compound & symmetry & system & theory & average distance from Ge to its 6 nearest neighbors [Å] & average distance from Si to its 6 nearest neighbors [Å] \\
\hline
Ca$_{2}$Pd$_{2}$Al$_{2}$SiGe & Pm, monoclinic & 1/1 SL & r2SCAN & 2.724 & 2.637 \\